Computed values

the reaction Rh(CH2CHCHCH2)(Cp)* + O* → Rh(cyclo[CCHCHCHCH])(CH2CHCHCH2)* + OH* on Rh(111) was studied in harmonic transition-state theory on RPBE//rev-vdW-DF2, where its log10 of the forward rate constant in s⁻¹ at 200 °C, per site at unit coverages equals -0.7, its log10 of the forward rate constant in s⁻¹ at 300 °C, per site at unit coverages equals 1.7, its log10 of the forward rate constant in s⁻¹ at 400 °C, per site at unit coverages equals 3.4 and its base-10 logarithm of the per-site reverse rate constant in s⁻¹ at 300 °C and unit coverages equals -0.9.

the intermediate in the aqueous cleavage of the Ge-Ge bond of Ge(GeH3)(SiH3)(OH)-GeH3 (a cluster model of SiGe) by F⁻ (3 further explicit waters, etchant at 1 mol/L, direct path with no adduct; at this point: with the bond broken and a new group on the center) was studied in ωB97M-V/SMD//B3LYP-D4, where its Ge–Ge(leaving group) Wiberg bond index equals 0.04, its IAO atomic charge at the Ge centre equals 0.91 e, its charge of the departing Ge atom in the intrinsic atomic orbital basis equals -0.40 e and its WBI of the newly formed Ge–F bond equals 0.55.